First-principles data

When MoWO5 (I4mm) is calculated with DFT (PBE), the average volume per atom is 17.9 A^3/atom.
We ran PET-OMat-S (machine-learned potential) on Na2CaNI (P4/mmm) (uniaxial [100] strain of +3%) and found that its average volume per atom is 23.8 A^3/atom.